binary-encounter-Bethe (BEB) theory on G0W0 levels//ωB97X-D3(BJ) predicts that gaseous SiHEt3 (name: triethylsilane) (remark: this method missed its lab check) has a peak total electron-impact ionisation cross-section of 22.3 Å². binary-encounter-Bethe (BEB) theory on G0W0 levels//ωB97X-D3(BJ) predicts that gaseous VCp2 (name: bis(cyclopentadienyl)vanadium) (remark: not checked against measurements) has a peak total electron-impact ionisation cross-section of 29.1 Å² and an electron energy at which the ionization cross section peaks of 72 eV. binary-encounter-Bethe (BEB) theory on G0W0 levels//ωB97X-D3(BJ) gives gaseous Al(allyl)2 (name: bis(allyl)aluminium) (remark: this method missed its lab check) a peak total electron-impact ionisation cross-section of 20.3 Å². binary-encounter-Bethe (BEB) theory on G0W0 levels//ωB97X-D3(BJ) predicts that gaseous SiF(NHMe) (name: fluoro(methylamido)silicon) (remark: this method missed its lab check) has a peak total electron-impact ionisation cross-section of 9.64 Å².